DFT results

## MoS₂ (N = 6) in the AbA–CaC–BcB–CaC–AbA–BcB stacking order, stacking listed bottom to top, anions in uppercase
r2SCAN+rVV10 results
remark: not checked against measurements
valence band edge Ev at the zone centre relative to the vacuum above the top surface: -5.600 eV
layer 1 character of the valence-band maximum (bottom layer = 1): 1 %
layer 2 character of the valence-band maximum (bottom layer = 1): 6 %
layer 3 character of the valence-band maximum (bottom layer = 1): 13 %
layer 4 character of the valence-band maximum (bottom layer = 1): 29 %
layer 5 character of the valence-band maximum (bottom layer = 1): 37 %

## a bilayer of α-In2Se3-type Al2Te3 (fourfold side down) in AbBcA BcCaB stacking, sites lettered from the bottom, anions in capitals
DFT (LDA) results
remark: not checked against measurements; rough, as the gap is nearly or fully closed
Ev vs. top-surface vacuum level: -5.695 eV
energy of the conduction band bottom with the top-side vacuum level set to zero: -5.683 eV

## monolayer boron phosphide on a polar monolayer of α-In2Se3-type Ga2S3, 2×2 on √3×√3 cells, rotated by 30°, the polar layer strained to fit, the polar layer's dipole towards boron phosphide, which lies on its fourfold side
rev-vdW-DF2 results
remark: not checked against measurements
Ev vs. top-surface vacuum level: -5.316 eV
energy of the conduction band bottom with the top-side vacuum level set to zero: -4.407 eV

## monolayer of In₂SeTe₂ adopting the α-In₂Se₃ structure, layer sequence Te–In–Te–In–Se from top to bottom, reversed state with the fourfold cation uppermost, in-plane lattice held at the polar value, polar state having the fourfold cation beneath
DFT-r2SCAN results
remark: not checked against measurements
Ev vs. top-surface vacuum level: -4.794 eV
energy of the conduction band bottom with the top-side vacuum level set to zero: -3.825 eV

## a bilayer of PtSSe (S-Pt-Se from the bottom) on HfS2 in AbC AbC stacking, sites lettered from the bottom, anions in capitals, strained to a common lattice
r2SCAN+rVV10 results
remark: not checked against measurements
VBM energy at 0.25 of the way from Γ to K, with the vacuum level above the slab set to zero: -5.666 eV
layer 1 character of the valence-band maximum (bottom layer = 1): 18 %
layer 2 character of the valence-band maximum (bottom layer = 1): 82 %
CBM energy at the M point referenced to the top-surface vacuum level: -4.537 eV
CBM weight on layer 1 from the bottom: 99 %
CBM weight on layer 2 from the bottom: 1 %

## AbC BcA-stacked HfSSe/SnS₂ heterobilayer with HfSSe on top, ordered S-Hf-Se from the bottom, registry given bottom first, anions in caps, strained to a shared lattice constant a
rev-vdW-DF2 results
remark: not checked against measurements
Ev vs. top-surface vacuum level: -5.915 eV
energy of the conduction band bottom with the top-side vacuum level set to zero: -5.470 eV

## parallel CdI₂-type ZnBr₂ bilayer, AbC AbC stacking (sites lettered from the bottom, anions in capitals), stacking listed bottom to top, anions in uppercase
rev-vdW-DF2 results
remark: not checked against measurements
Ev vs. top-surface vacuum level: -7.122 eV
energy of the conduction band bottom with the top-side vacuum level set to zero: -3.894 eV

## monolayer boron phosphide on a polar monolayer of CuInP2Se6, 2×2 on 1×1 cells, the polar layer strained to fit, the polar layer's dipole towards boron phosphide, which lies on its side with the Cu
rev-vdW-DF2 with spin-orbit coupling results
remark: not checked against measurements
minus the ionisation energy measured to the vacuum above, at K in the supercell's folded Brillouin zone: -5.318 eV
layer 1 character of the valence-band maximum (bottom layer = 1): 16 %
layer 2 character of the valence-band maximum (bottom layer = 1): 84 %
EC(supercell Γ) − E_vac(top): -4.503 eV
CBM weight on layer 1 from the bottom: 98 %
CBM weight on layer 2 from the bottom: 2 %

## a parallel bilayer of GaSe in AbbA BccB stacking, under a vertical pressure of 8 GPa, sites lettered from the bottom, anions in capitals
r2SCAN+rVV10 results
remark: not checked against measurements
VBM energy at 0.14 of the way from Γ to K, with the vacuum level above the slab set to zero: -5.319 eV
layer 1 character of the valence-band maximum (bottom layer = 1): 49 %
layer 2 character of the valence-band maximum (bottom layer = 1): 51 %
CBM energy at the M point referenced to the top-surface vacuum level: -3.728 eV
CBM weight on layer 1 from the bottom: 54 %
CBM weight on layer 2 from the bottom: 46 %

## bilayer of GaSe-type Ga2SSe (S-Ga-Ga-Se from the bottom) on GaS in AbbA CbbC stacking, registry given bottom first, anions in caps, strained to a shared lattice constant a
rev-vdW-DF2 with spin-orbit coupling results
remark: not checked against measurements
VBM energy at 0.14 of the way from Γ to K, with the vacuum level above the slab set to zero: -5.803 eV
layer 1 character of the valence-band maximum (bottom layer = 1): 49 %
layer 2 character of the valence-band maximum (bottom layer = 1): 51 %
vacuum-aligned CBM at the Gamma point (top-side vacuum reference): -4.005 eV
CBM weight on layer 1 from the bottom: 69 %
CBM weight on layer 2 from the bottom: 31 %

## an antiparallel bilayer of GaSe-type AlS in AbbA BaaB stacking, sites lettered from the bottom, anions in capitals
rev-vdW-DF2 results
remark: not checked against measurements
Ev vs. top-surface vacuum level: -6.213 eV
energy of the conduction band bottom with the top-side vacuum level set to zero: -4.420 eV

## a 5-layer stack of H-MoTe2 in AbA BcB AbA BcB CaC stacking, sites lettered from the bottom, anions in capitals
DFT (LDA) results
remark: not checked against measurements
Ev vs. top-surface vacuum level: -5.073 eV
energy of the conduction band bottom with the top-side vacuum level set to zero: -4.316 eV

## parallel heterobilayer of MgCl₂ on GaS with AbbA BcA stacking, registry given bottom first, anions in caps, strained to a shared lattice constant a
DFT (LDA) results
remark: not checked against measurements
Ev vs. top-surface vacuum level: -6.259 eV
energy of the conduction band bottom with the top-side vacuum level set to zero: -3.873 eV

## a bilayer of H-MoSTe (S-Mo-Te from the bottom) in AbA CbC stacking, sites lettered from the bottom, anions in capitals
rev-vdW-DF2 results
remark: not checked against measurements; rough, as the gap is nearly or fully closed
Ev vs. top-surface vacuum level: -3.588 eV
energy of the conduction band bottom with the top-side vacuum level set to zero: -3.533 eV

## antiparallel bilayer of Bi2Te3 in AbCaB CbAcB stacking, stacking listed bottom to top, anions in uppercase
HSE06 on r2SCAN+rVV10 geometries results
remark: not checked against measurements
VBM energy at 0.04 of the way from Γ to K, with the vacuum level above the slab set to zero: -5.422 eV
layer 1 character of the valence-band maximum (bottom layer = 1): 49 %
layer 2 character of the valence-band maximum (bottom layer = 1): 51 %
vacuum-aligned CBM at the Gamma point (top-side vacuum reference): -4.296 eV
CBM weight on layer 1 from the bottom: 42 %
CBM weight on layer 2 from the bottom: 57 %

## a parallel bilayer of GaSe-type InS on ZrSe2 in AbC BccB stacking, sites lettered from the bottom, anions in capitals, strained to a common lattice
DFT (LDA) results
remark: not checked against measurements
Ev vs. top-surface vacuum level: -5.834 eV
energy of the conduction band bottom with the top-side vacuum level set to zero: -5.430 eV

## stack of two α-In₂Se₃-type In₂S₃ quintuple layers in the AcBbA BcCaB configuration with their tetrahedrally coordinated sides toward the van der Waals gap, under a normal load of 8 GPa, stacking sequence read from the bottom, uppercase = anion
HSE06 on r2SCAN+rVV10 geometries results
remark: not checked against measurements; a layer's own planes slip at some shifts, so it may keep its form only by symmetry
valence-band maximum (VBM) aligned to the vacuum above the slab (at a fraction 0.33 of the Γ→M line): -7.768 eV
layer 1 character of the valence-band maximum (bottom layer = 1): 100 %
layer 2 character of the valence-band maximum (bottom layer = 1): 0.00 %
vacuum-aligned CBM at the Gamma point (top-side vacuum reference): -5.884 eV
CBM weight on layer 1 from the bottom: 42 %
CBM weight on layer 2 from the bottom: 58 %

## HfSe₂ under HfSSe (S-Hf-Se from the bottom), AbC AcB-stacked bilayer, registry given bottom first, anions in caps, strained to a shared lattice constant a
rev-vdW-DF2 with spin-orbit coupling results
remark: not checked against measurements
valence band edge Ev at the zone centre relative to the vacuum above the top surface: -5.362 eV
layer 1 character of the valence-band maximum (bottom layer = 1): 99 %
layer 2 character of the valence-band maximum (bottom layer = 1): 1 %
CBM energy at the M point referenced to the top-surface vacuum level: -5.207 eV
CBM weight on layer 1 from the bottom: 19 %
CBM weight on layer 2 from the bottom: 81 %

## SnS₂ under PtSSe (Se-Pt-S from the bottom), AbC AcB-stacked bilayer, registry given bottom first, anions in caps, strained to a shared lattice constant a
optB86b-vdW results
remark: not checked against measurements
Ev vs. top-surface vacuum level: -6.503 eV
energy of the conduction band bottom with the top-side vacuum level set to zero: -5.987 eV

## bilayer of GaSe-type GaInS2 (S-Ga-In-S from the bottom) in AbbA BaaB stacking, stacking listed bottom to top, anions in uppercase
HSE06 on r2SCAN+rVV10 geometries results
remark: not checked against measurements
VBM energy at 0.21 of the way from Γ to K, with the vacuum level above the slab set to zero: -6.995 eV
layer 1 character of the valence-band maximum (bottom layer = 1): 22 %
layer 2 character of the valence-band maximum (bottom layer = 1): 78 %
vacuum-aligned CBM at the Gamma point (top-side vacuum reference): -4.663 eV
CBM weight on layer 1 from the bottom: 86 %
CBM weight on layer 2 from the bottom: 14 %

## bilayer of BiTeBr (Br-Bi-Te from the bottom) on BiTeBr (Te-Bi-Br from the bottom) in AbC AcB stacking, stacking listed bottom to top, anions in uppercase
optB86b-vdW results
remark: not checked against measurements
Ev vs. top-surface vacuum level: -5.795 eV
energy of the conduction band bottom with the top-side vacuum level set to zero: -4.236 eV

## a 6-layer stack of WSe2 in AbA BcB CaC BcB CaC AbA stacking, sites lettered from the bottom, anions in capitals
r2SCAN+rVV10 results
remark: not checked against measurements
valence band edge Ev at the zone centre relative to the vacuum above the top surface: -5.121 eV
layer 1 character of the valence-band maximum (bottom layer = 1): 1 %
layer 2 character of the valence-band maximum (bottom layer = 1): 11 %
layer 3 character of the valence-band maximum (bottom layer = 1): 26 %
layer 4 character of the valence-band maximum (bottom layer = 1): 30 %
layer 5 character of the valence-band maximum (bottom layer = 1): 25 %

## bilayer of PtSSe (S-Pt-Se from the bottom) in AbC BcA stacking, stacking listed bottom to top, anions in uppercase
r2SCAN+rVV10 results
remark: not checked against measurements
VBM energy at 0.25 of the way from Γ to K, with the vacuum level above the slab set to zero: -5.256 eV
layer 1 character of the valence-band maximum (bottom layer = 1): 60 %
layer 2 character of the valence-band maximum (bottom layer = 1): 40 %
CBM at 0.75 of Γ→K vs. vacuum (top surface): -4.215 eV
CBM weight on layer 1 from the bottom: 11 %
CBM weight on layer 2 from the bottom: 89 %

## bilayer of GaSe-type Ga2SeTe (Te-Ga-Ga-Se from the bottom) on ZrSe2 in AbC AccA stacking, registry given bottom first, anions in caps, strained to a shared lattice constant a
rev-vdW-DF2 results
remark: not checked against measurements; rough, as the gap is nearly or fully closed
Ev vs. top-surface vacuum level: -5.298 eV
energy of the conduction band bottom with the top-side vacuum level set to zero: -5.298 eV